According to optB86b-vdW on r²SCAN geometries, niobium impurity atoms dissolved in HfB₂ (hafnium diboride) (space group P6/mmm, no. 191) (rich limits from the elemental reference phases or the onset of spontaneous vacancy formation, neglecting secondary compound phases) (remark: not checked against measurements; may not be converged with the cell's size; this route is in doubt) has an activation energy for interstitial diffusion at equilibrium under Hf-rich conditions, referenced to the most stable site of 14.89 eV and an activation energy for interstitial diffusion at equilibrium under B-rich conditions, referenced to the most stable site of 18.01 eV.

According to DFT (r2SCAN), tungsten impurity atoms dissolved in N₅Ta₄ (space group I4/m, no. 87) (rich limits from the elemental reference phases or the onset of spontaneous vacancy formation, neglecting secondary compound phases) (remark: not checked against measurements) has an activation energy for interstitial diffusion at equilibrium under Ta-rich conditions, referenced to the most stable site of 5.45 eV and an activation energy for interstitial diffusion at equilibrium under N-rich conditions, referenced to the most stable site of 7.41 eV.

At the RPBE on r²SCAN geometries level, dissolved Cd in MoSi2 (space group I4/mmm) (rich limits set by the pure elements or spontaneous vacancies, ignoring other compounds) (remark: not checked against measurements; may not be converged with the cell's size; a lower, disordered structure isn't counted; this route is in doubt) shows an activation energy for interstitial diffusion at equilibrium under Mo-rich conditions, referenced to the most stable site of 6.25 eV and an activation energy for interstitial diffusion at equilibrium under Si-rich conditions, referenced to the most stable site of 5.56 eV.

At the RPBE on r²SCAN geometries level, rhodium impurity atoms dissolved in W₂C (tungsten hemicarbide) (space group P3̄1m, no. 162) (rich limits from the elemental reference phases or the onset of spontaneous vacancy formation, neglecting secondary compound phases) (remark: not checked against measurements) shows an activation energy for interstitial diffusion at equilibrium under W-rich conditions, referenced to the most stable site of 4.89 eV and an activation energy for interstitial diffusion at equilibrium under C-rich conditions, referenced to the most stable site of 4.94 eV.